Calculated properties

Calculations on a C atom (in C2H5Zn; bonded to 2 H, C and Zn) of the adsorbed product of the step O-H* + ZnEt2 → O-ZnEt* + C2H6 on β-Si3N4 (0001) with surface densities of 6.0 nm⁻² for OH and 6.0 nm⁻² for NH (adsorbed at an areal density of 0.67/nm²) with r2SCAN ΔSCF on r2SCAN+rVV10 geometries (remark: its lab check passed, but had no case like this; the surface is metastable, as it has a lower form; the product may have lower forms) yield a C 1s core-level binding energy (CLBE, from the surface's pre-adsorption vacuum level, aligned to one measured peak) of 289.66 eV. Calculations on interstitial hydrogen close to the interface between Al2SiO5 and GaN(0001) (2.5 Å into the amorphous Al2SiO5 from interface 1, the Ga face, (0001), of GaN against Al2SiO5, bonded to 1 O at charge +1, bonded to 1 Al + 1 Si at charge -1) with TASK (remark: one site in one model; one charge is only metastable; the same calculation in HSE06 missed its lab check) yield a +1/0 trap level above the GaN valence band edge of 4.89 eV. Calculations on a sodium interstitial in trinickel silicide [No. 221] with optB86b-vdW on r2SCAN geometries (remark: not checked against measurements; it pushes an atom of Ni off its site) yield a Na defect formation energy (reference: elemental bulk Na) of 5.64 eV. With rev-vdW-DF2, we obtain for inward diffusion of S at the Si-terminated C54-TiSi2(111) surface (axes a < b < c, 1.5 S atoms/nm², from its most stable site up to 2.15 Å deep to that 2.15 to 4.3 Å deep) (remark: not checked against measurements; the clean surface is partly reconstructed; a host atom moved far off its site; metastable, as a structure with a displaced host atom lies lower; the saddle leads to a state with a displaced host atom; not the effective barrier, as the route passes a lower minimum that would trap the atom) a transition-state energy relative to the initial state, excluding zero-point energy of 2.24 eV.